DFT results

* the gas-phase reaction Al(CH3CH(CH2)CH3)2(Me-amd) → Al(CH3CH(CH2)CH2)(Me-amd) + CH3CH(CH3)CH3, Me-amd: N,N'-dimethylacetamidinate: ωB97M(2)//PBE0-D3(BJ) (remark: not checked against measurements) enthalpy of reaction at 298 K 91.9 kJ/mol
* gas-phase reaction RuOF2 → RuOF + F: ωB97M(2)//PBE0-D3(BJ) (remark: not checked against measurements; a ground state's spin is unsure) enthalpy of reaction at 298 K 410.5 kJ/mol
* the gas-phase reaction SiCl3OH → SiCl3O + H: CCSD(T)//PBE0-D3(BJ) (remark: not checked against measurements) enthalpy of reaction at 298 K 517.2 kJ/mol
* gas-phase reaction Al(N(CH3)2)2(iPr-amd) → Al(N(CH3)2)(iPr-amd) + N(CH3)2, iPr-amd: N,N'-diisopropylacetamidinate: r²SCAN-D4//PBE0-D3(BJ) (remark: not checked against measurements) enthalpy of reaction at 298 K 363.8 kJ/mol
* metathesis reaction SiHCl3 + SiH3N(CH3)2 → SiCl3N(CH3)2 + SiH4 in the gas phase: CCSD(T)//ωB97X-D3(BJ) (remark: not checked against measurements) ΔH_rxn at 298 K -32.7 kJ/mol
* gas-phase reaction TeHPh → Te + C6H6: PBE0-D3(BJ) (remark: not checked against measurements; spin-orbit coupling is treated only roughly) enthalpy of reaction at 298 K 75.0 kJ/mol, reaction entropy ΔS_r (298 K, 1 bar) 93 J/(mol K)
* gas-phase reaction Si(CH3)3(OH) → Si(CH3)2(OH) + CH3: RPBE//PBE0-D3(BJ) (remark: not checked against measurements) enthalpy of reaction at 298 K 339.5 kJ/mol
* gas-phase addition of H2 to OsO4 to form OsH(O)3(OH): r²SCAN-D4//ωB97X-D3(BJ) (remark: not checked against measurements; a species has a lower, rearranged form) ΔH_rxn at 298 K 71.6 kJ/mol